Calculated properties

Crystal  Theory  Remark  Result
junction between Ag0.5Na0.5NbO3 and Na0.5K0.5SbO3, (001) orientation, at the in-plane lattice constant of Ag0.5Na0.5NbO3  a dielectric-dependent hybrid+SOC  -  hole barrier from the first layer into the second 1.350 eV; calculated first layer's gap 2.486 eV; calculated second layer's gap 2.544 eV
junction between CaZrO3 and BiScO3, (001) orientation, at the in-plane lattice constant of CaZrO3  a dielectric-dependent hybrid+SOC  -  hole barrier from the first layer into the second -1.318 eV; calculated first layer's gap 6.155 eV; calculated second layer's gap 3.502 eV
junction between Ge and In0.4375Al0.125Ga0.4375P, (110) orientation, at the in-plane lattice constant of GaAs  HSE06+SOC  -  hole barrier from the first layer into the second 1.094 eV; calculated first layer's gap 0.711 eV; calculated second layer's gap 2.121 eV
junction between PbHfO3 and SrSn0.25Zr0.75O3, (001) orientation, at the in-plane lattice constant of PbHfO3  a dielectric-dependent hybrid+SOC  -  hole barrier from the first layer into the second 1.302 eV; calculated first layer's gap 3.484 eV; calculated second layer's gap 6.196 eV
junction between Na0.5K0.5TaO3 and KTaO3, (001) orientation, at the in-plane lattice constant of SrTiO3  a dielectric-dependent hybrid+SOC  -  hole barrier from the first layer into the second 0.018 eV; calculated first layer's gap 4.009 eV; calculated second layer's gap 3.854 eV
junction between Cd0.5Mg0.5S0.6875Te0.3125 and InP, (110) orientation, at the in-plane lattice constant of InP  HSE06+SOC  -  hole barrier from the first layer into the second -0.289 eV; calculated first layer's gap 1.953 eV; calculated second layer's gap 1.384 eV
junction between β-Ga0.5Al1.5O3 and β-Ga1.5Al0.5O3, (001) orientation, at the in-plane lattice constant of β-AlGaO3  a dielectric-dependent hybrid+SOC  this method failed a lab check: barrier for holes  hole barrier from the first layer into the second -0.260 eV
junction between PbTi0.25Zr0.75O3 and SrZrO3, (001) orientation, at the in-plane lattice constant of SrZrO3  a dielectric-dependent hybrid+SOC  -  hole barrier from the first layer into the second 1.339 eV; calculated first layer's gap 3.228 eV; calculated second layer's gap 5.925 eV
junction between SrHfO3 and Pb0.5Sr0.5SnO3, (001) orientation, at the in-plane lattice constant of SrHfO3  a dielectric-dependent hybrid+SOC  -  hole barrier from the first layer into the second -0.866 eV; calculated first layer's gap 6.437 eV; calculated second layer's gap 3.229 eV
GaN/In0.0625Al0.9375N on Al0.4375Ga0.5625N(0001)  HSE06+SOC  this method failed a lab check: barrier for holes  hole barrier from the first layer into the second 0.671 eV
junction between KNbO3 and BiGaO3, (001) orientation, at the in-plane lattice constant of PbTiO3  a dielectric-dependent hybrid+SOC  -  hole barrier from the first layer into the second -0.706 eV; calculated first layer's gap 2.958 eV; calculated second layer's gap 3.101 eV
junction between β-AlGa0.5In0.5O3 and β-Ga1.75In0.25O3, (001) orientation, at the in-plane lattice constant of β-Ga2O3  a dielectric-dependent hybrid+SOC  this method failed a lab check: barrier for holes  hole barrier from the first layer into the second 0.005 eV
Al0.125Ga0.875N/AlN on AlN(0001)  HSE06+SOC  this method failed a lab check: barrier for holes  hole barrier from the first layer into the second 0.778 eV
junction between Sn0.0625Ge0.9375 and ZnSe0.9375S0.0625, (110) orientation, at the in-plane lattice constant of Ge  HSE06+SOC  -  hole barrier from the first layer into the second 1.720 eV; calculated first layer's gap 0.482 eV; calculated second layer's gap 2.328 eV
junction between Al0.6875Ga0.3125As0.4375Sb0.5625 and Al0.625Ga0.375As0.8125Sb0.1875, (001) orientation, at the in-plane lattice constant of InP  HSE06+SOC  -  hole barrier from the first layer into the second 0.211 eV; calculated first layer's gap 1.483 eV
junction between Ga0.875In0.125N and Ga0.9375Al0.0625N, (0001) orientation, at the in-plane lattice constant of GaN  HSE06+SOC  this method failed a lab check: barrier for holes  hole barrier from the first layer into the second 0.191 eV
junction between Y0.5La0.5ScO3 and KNbO3, (001) orientation, at the in-plane lattice constant of SrTiO3  a dielectric-dependent hybrid+SOC  -  hole barrier from the first layer into the second 0.073 eV; calculated first layer's gap 6.366 eV; calculated second layer's gap 2.983 eV
junction between Ga0.4375Al0.5625N and Ga0.5625Al0.4375N, (0001) orientation, at the in-plane lattice constant of GaN  HSE06+SOC  this method failed a lab check: barrier for holes  hole barrier from the first layer into the second -0.050 eV
junction between Pb0.5Sr0.5TiO3 and NaNbO3, (001) orientation, at the in-plane lattice constant of KTa0.5Nb0.5O3  a dielectric-dependent hybrid+SOC  -  hole barrier from the first layer into the second 0.870 eV; calculated first layer's gap 2.620 eV; calculated second layer's gap 3.141 eV
Mg0.125Zn0.875O/Cd0.0625Zn0.9375O on GaN(10−10)  HSE06+SOC  this method failed a lab check: barrier for holes  hole barrier from the first layer into the second -0.147 eV
junction between β-Al1.25In0.5Ga0.25O3 and β-Al1.5In0.25Ga0.25O3, (010) orientation, at the in-plane lattice constant of β-Al1.5In0.25Ga0.25O3  a dielectric-dependent hybrid+SOC  this method failed a lab check: barrier for holes  hole barrier from the first layer into the second 0.012 eV
junction between KNb0.75Ta0.25O3 and LaSc0.75Al0.25O3, (001) orientation, at the in-plane lattice constant of SrTiO3  a dielectric-dependent hybrid+SOC  -  hole barrier from the first layer into the second -0.122 eV; calculated first layer's gap 3.118 eV; calculated second layer's gap 6.288 eV
PbZrO3/Sr0.5Pb0.5ZrO3 on Ba0.5Pb0.5Zr0.5Sn0.5O3(001)  a dielectric-dependent hybrid+SOC  -  hole barrier from the first layer into the second -0.021 eV; calculated first layer's gap 3.485 eV; calculated second layer's gap 4.340 eV
junction between β-Ga2O3 and β-AlGa0.75In0.25O3, (−201) orientation, at the in-plane lattice constant of β-Ga2O3  a dielectric-dependent hybrid+SOC  this method failed a lab check: barrier for holes  hole barrier from the first layer into the second 0.039 eV
junction between Hg0.3125Cd0.6875S0.125Te0.875 and InSb, (110) orientation, at the in-plane lattice constant of InSb  HSE06+SOC  -  hole barrier from the first layer into the second -0.548 eV; calculated first layer's gap 0.542 eV; calculated second layer's gap 0.077 eV
junction between ZnTe0.6875S0.3125 and InP, (110) orientation, at the in-plane lattice constant of InP  HSE06+SOC  -  hole barrier from the first layer into the second 0.196 eV; calculated first layer's gap 1.724 eV; calculated second layer's gap 1.384 eV
junction between GaP0.625As0.375 and Cd0.1875Zn0.8125S, (110) orientation, at the in-plane lattice constant of Al0.4375Ga0.5625P  HSE06+SOC  -  hole barrier from the first layer into the second 1.366 eV; calculated first layer's gap 1.857 eV; calculated second layer's gap 3.040 eV
junction between KNbO3 and Pb0.5Ba0.5TiO3, (001) orientation, at the in-plane lattice constant of KTaO3  a dielectric-dependent hybrid+SOC  -  hole barrier from the first layer into the second -0.673 eV; calculated first layer's gap 2.902 eV; calculated second layer's gap 2.585 eV
junction between β-Al0.25In0.25Ga1.5O3 and β-Ga0.75Al1.25O3, (010) orientation, at the in-plane lattice constant of β-Ga2O3  a dielectric-dependent hybrid+SOC  this method failed a lab check: barrier for holes  hole barrier from the first layer into the second 0.054 eV
junction between LaScO3 and Ca0.5Sr0.5ZrO3, (001) orientation, at the in-plane lattice constant of LaScO3  a dielectric-dependent hybrid+SOC  -  hole barrier from the first layer into the second 0.572 eV; calculated first layer's gap 6.168 eV; calculated second layer's gap 6.005 eV
junction between In0.375Ga0.625P0.375Sb0.625 and InSb0.0625P0.9375, (001) orientation, at the in-plane lattice constant of InSb0.0625P0.9375  HSE06+SOC  -  hole barrier from the first layer into the second 0.718 eV; calculated second layer's gap 1.112 eV
junction between β-AlGaO3 and β-In0.5Al1.5O3, (001) orientation, at the in-plane lattice constant of β-In0.5Al1.5O3  a dielectric-dependent hybrid+SOC  this method failed a lab check: barrier for holes  hole barrier from the first layer into the second 0.145 eV